{"compound": "Mg at the Σ5 (210)[001] symmetric tilt grain boundary in fcc Cu", "system": "substituting on the most open Cu site, one solute atom per 0.86 nm²", "method": "DFT (r2SCAN)", "remark": "this method missed its lab check", "E_seg relative to a substitutional site in bulk Cu (negative if bound) [eV]": -0.58}